TiN(001)/m-HfO₂(010)/TiN(001) stack with 3.7 extra O atoms per nm², O atom (bonded to 1 Ti at 1.70 Å and 1 Mg at 1.96 Å with an angle of 127°; bonded to the added Mg; 2.0 Å into the monoclinic HfO2(010) from the electrode's outer plane) at Mg on Hf's site (3.2 Å into the monoclinic HfO2(010) from the electrode's outer plane) in a stack by r²SCAN (remark: one small model of the interface) → O Bader charge (ground state) -1.16 e, number of extra electrons on the core-ionised atom in bands within approximately 1 eV of the Fermi level 0.00
clean (100) surface of silicon with p(2×2) ordering of buckled dimers, O atom (bonded to C; 4.2 Å above the adsorbate-free surface's top heavy atom; one of 3 alike) of intact adsorbed Mo(CO)6, surface coverage 0.85 nm⁻² by r2SCAN on r2SCAN+rVV10 geometries (remark: at best metastable, as a reacted form is lower) → O Bader charge (ground state) -1.14 e, range (max − min) of O 1s shifts over like atoms in the initial-state approximation 0.13 eV
hydroxylated m-HfO₂(1̄11) with terminal and bridging OH coverages of 2.3 and 2.3 nm⁻², surface O atom (bonded to 3 Hf, and to Hf of the adsorbate; 1.0 Å below the adsorbate-free surface's top heavy atom) beside the adsorbed product of the step O-H* + O-Hf(NEtMe)3* → (O)2Hf(NEtMe)2* + HNEtMe (earlier: Hf(NEtMe)4 binds at O-H and loses NEtMe as HNEtMe), surface coverage 0.76 nm⁻² by r2SCAN on r2SCAN+rVV10 geometries (remark: the product may have lower forms) → O Bader charge (ground state) -1.36 e, O Bader charge (core-hole state, incl. hole charge) -0.83 e
α-cristobalite SiO2(101) with 4.9 single silanols per nm², surface O atom (bonded to Si, and to Ga of the adsorbate; 0.3 Å below the adsorbate-free surface's top heavy atom) beside the adsorbed product of the step O-H* + GaMe3 → O-GaMe2* + CH4, coverage 0.61 per nm² by r2SCAN on r2SCAN+rVV10 geometries (remark: the product may have lower forms) → O Bader charge (ground state) -1.51 e, O Bader charge (core-hole state, incl. hole charge) -0.85 e
hydroxylated (1̄11) surface of monoclinic ZrO₂ with 4.5 bridging OH groups per nm², O atom (bonded to Ru; accepting an H bond from O; one of 2 alike) of intact adsorbed RuO4, surface coverage 0.75 nm⁻² by r2SCAN on r2SCAN+rVV10 geometries (remark: a bond of the surface opens) → O Bader charge (ground state) -0.61 e, range (max − min) of O 1s shifts over like atoms in the initial-state approximation 0.21 eV
pristine am-InGaZnO₄ surface, surface O atom (bonded to Ga, In and Zn; 2.5 Å below the adsorbate-free surface's top heavy atom) beside reacted ZnMe2 (split into CH3Zn (on O) and CH3 (on In)), surface coverage 0.86 nm⁻² by r2SCAN on r2SCAN+rVV10 geometries (remark: one small patch, and a learned potential made the glass; other products may be lower) → O Bader charge (ground state) -1.27 e, O Bader charge (core-hole state, incl. hole charge) -0.80 e
bixbyite indium oxide (Ia3̄, #206), interstitial oxygen (Oᵢ), q = 0 by r²SCAN → Bader atomic charge at a single O site (distance to defect centre: 4.1 Å) -1.28 e, Bader atomic charge at a single O site (distance to defect centre: 5.3 Å) -1.28 e
anatase titanium dioxide, pair made of a magnesium-on-titanium substitution and interstitial hydrogen (Mg_Ti–Hᵢ), q = -1 by r²SCAN → Bader atomic charge at a single O site (distance to defect centre: 1.1 Å) -1.34 e, Bader atomic charge at a single O site (distance to defect centre: 2.0 Å) -1.18 e, average partial charge from Bader analysis of 2 oxygen atoms 2.2 Å away from the defect center -1.17 e, average partial charge from Bader analysis of 2 titanium atoms 2.5 Å away from the defect center 2.31 e, average partial charge from Bader analysis of 2 oxygen atoms 2.9 Å away from the defect center -1.19 e, Bader atomic charge at a single O site (distance to defect centre: 3.0 Å) -1.18 e
ruthenium (0001) bearing a complete H adlayer in the fcc positions, O atom (in C3H2CoNO4; bonded to C; one of 3 alike) of reacted Co(CO)3(NO) (turned into C3HCoNO4 (with H from the slab, on H and Ru)), surface coverage 0.99 nm⁻² by r2SCAN on r2SCAN+rVV10 geometries (remark: other products may be lower; a charge-transfer final state, so the main line may lie higher) → O Bader charge (core-hole state, incl. hole charge) -0.72 e, gain in QTAIM electron population of the adsorbate due to the core hole (exaggerates the charge transfer) 0.80
Al₂O₃ (amorphous, 7.2 surface OH per nm²), surface O atom (bonded to 3 Al; accepting an H bond from O; 2.9 Å below the adsorbate-free surface's top heavy atom) beside intact adsorbed BCl3, surface coverage 0.90 nm⁻² by r2SCAN on r2SCAN+rVV10 geometries (remark: one small patch, and a learned potential made the glass; the surface is metastable, as it has a lower form; a bond of the surface opens) → O Bader charge (ground state) -1.64 e, O Bader charge (core-hole state, incl. hole charge) -0.94 e
additional O atom in a-Ru₅₀Ta₅₀, in one cell, at the highest saddle of the easiest endless path, with nearby atoms Ta 2.01, Ta 2.05, Ru 2.11, Ru 2.29 Å away by r²SCAN (remark: a learned potential made the glass) → partial charge on oxygen from Bader analysis -1.21 e, approximate partial volume of O 8.5 Å³, maximum host-atom displacement d_max (found for tantalum) 0.50 Å
ordered Hf₀.₅Zr₀.₅O₂ (Pc, #7), pair made of a tungsten-on-hafnium substitution and interstitial oxygen (W_Hf–Oᵢ), ferroelectric orthorhombic phase with alternating (001) planes of Hf and Zr, q = +2, at the O site neighboring 2 Zr at 2.04–2.16 Å and 1 Hf at 2.13 Å by r²SCAN → average partial charge from Bader analysis of 2 oxygen atoms 3.8 Å away from the defect center -1.29 e, Bader atomic charge at a single Hf site (distance to defect centre: 3.9 Å) 2.67 e
(0001)-oriented hexagonal La₂O₃ with a hydroxylated surface carrying 10.0 OH sites per nm², surface O atom (bonded to 2 La, and to Hf of the adsorbate; 0.2 Å below the adsorbate-free surface's top heavy atom; one of 2 alike) beside the adsorbed product of the step O-H* + O-Hf(NMe2)3* → (O)2Hf(NMe2)2* + HNMe2 (earlier: Hf(NMe2)4 binds at O-H and loses NMe2 as HNMe2), surface coverage 0.83 nm⁻² by r2SCAN on r2SCAN+rVV10 geometries (remark: one of several forms of this termination; the surface is metastable, as it has a lower form; the product may have lower forms) → O Bader charge (ground state) -1.31 e, range (max − min) of O 1s shifts over like atoms in the initial-state approximation 0.09 eV
H/4H-SiC(0001) (1 ML, atop Si), O atom (in H2O, which has no bond to the surface; bonded to 2 H; accepting an H bond from O) of reacted H2O2 (split into OH (with H from the slab, on Si) and H2O (with no bond to the surface)), surface coverage 1.02 nm⁻² by r2SCAN on r2SCAN+rVV10 geometries (remark: other products may be lower) → O Bader charge (ground state) -1.26 e, O Bader charge (core-hole state, incl. hole charge) -0.83 e, gain in QTAIM electron population of the adsorbate due to the core hole (exaggerates the charge transfer) 0.13
wurtzite ZnO (P63mc), Ru on Zn's site, charge +2, atom: O with 1 Ru at 1.89 Å and 3 Zn at 2.05 to 2.11 Å, 1.9 Å from the defect by r²SCAN → net Bader charge on O in the ground state -1.10 e, Bader charge difference Δq of O (defective minus pristine crystal) 0.17 e
clean NiAl(110), O atom (in CO; bonded to C) of reacted CO2 (split into O (on Al and Ni) and CO (on Ni)), surface coverage 1.08 nm⁻² by r2SCAN on r2SCAN+rVV10 geometries (remark: other products may be lower) → O Bader charge (ground state) -1.14 e, O Bader charge (core-hole state, incl. hole charge) -0.72 e, gain in QTAIM electron population of the adsorbate due to the core hole (exaggerates the charge transfer) 0.96
cubic indium phosphide (F4̄3m, #216), interstitial oxygen (Oᵢ), charge 0, atom: O with 1 P at 1.58 Å and 1 In at 2.09 Å, part of the defect by r²SCAN → net Bader charge on O in the ground state -1.42 e
iridium (Fm3̄m, #225), interstitial oxygen at an intrinsic stacking fault on the (111) plane by r²SCAN → Q_Bader(O), lowest-energy fault site -0.95 e, nearest-neighbour distance of O at the lowest-energy site in the fault 1.95 Å, net atomic charge of O from Bader analysis, far from the fault -0.95 e, dNN(O) far from the fault 1.944 Å, relaxation volume at a bulk-like site far from the fault plane 11.5 Å³
HfSiO4 (I41/amd), Sn on Hf's site, charge 0, atom: O with 1 Si at 1.63 Å, 1 Sn at 2.09 Å and 1 Hf at 2.26 Å, 2.1 Å from the defect by r²SCAN → net Bader charge on O in the ground state -1.47 e, Bader charge difference Δq of O (defective minus pristine crystal) 0.01 e
O(2×1)/Mo(110) with threefold-hollow adsorption at θ_O = 0.5, surface O atom (bonded to 3 Mo, and to Ti of the adsorbate; 0.1 Å above the adsorbate-free surface's top heavy atom; one of 2 alike) beside intact adsorbed TiCl4, surface coverage 0.89 nm⁻² by r2SCAN on r2SCAN+rVV10 geometries (remark: partly dissociated, with a bond stretched by over 18%; at best metastable, as a reacted form is lower) → O Bader charge (ground state) -1.18 e, O Bader charge (core-hole state, incl. hole charge) -0.80 e, range (max − min) of O 1s shifts over like atoms in the initial-state approximation 0.09 eV
hafnium (P6₃/mmc, #194), O–vacancy complex, oxygen with 5 Hf in its first coordination shell by r²SCAN → q_Bader(O) -1.43 e, Bader atomic volume of oxygen 11.3 Å³
Ti₃AlC(001)/a-HfO₂/Ti₃AlC(001) MIM structure, O atom (bonded to 3 Hf at 2.13 to 2.25 Å and 1 Ti at 2.31 Å; 2.4 Å into the amorphous HfO2 from the electrode's outer plane) in a stack by r²SCAN (remark: one small model of the interface; the stack's own moments are left out) → O Bader charge (ground state) -1.40 e, number of extra electrons on the core-ionised atom in bands within approximately 1 eV of the Fermi level -0.01
clean TiN(100), O atom (bonded to C, and to Ti of the surface; O-C 1.17 Å, O-surface Ti 2.50 Å) of intact adsorbed tricarbonyl(2,3-dimethylbutadiene)ruthenium, surface coverage 0.86 nm⁻² by r2SCAN on r2SCAN+rVV10 geometries → O Bader charge (ground state) -1.24 e, O Bader charge (core-hole state, incl. hole charge) -0.78 e, gain in QTAIM electron population of the adsorbate due to the core hole (exaggerates the charge transfer) 0.76
tetragonal germanium dioxide, pair made of an aluminum-on-germanium substitution and interstitial hydrogen (Al_Ge–Hᵢ), q = 0 by r²SCAN → net Bader charge of one oxygen atom located 2.6 Å from the center of the defect, for the higher-valued of 2 kinds of site there -1.30 e, Bader atomic charge at a single O site (distance to defect centre: 2.7 Å) -1.29 e, average partial charge from Bader analysis of 2 germanium atoms 2.8 Å away from the defect center 2.57 e, Bader charge of one O atom 2.9 Å from the defect center (lower value of the 2 types at that distance) -1.40 e, net Bader charge of one oxygen atom located 2.9 Å from the center of the defect, for the higher-valued of 2 kinds of site there -1.30 e, Bader atomic charge at a single O site (distance to defect centre: 3.4 Å) -1.29 e